Simulation summary

optB88-vdW//rev-vdW-DF2 run on the reaction CCN* → CN* + C* on Co/Si-terminated CoSi(100) (remark: not checked against measurements; the surface itself rearranges) finished: ΔE of reaction with adsorbates at infinite separation = 0.57 eV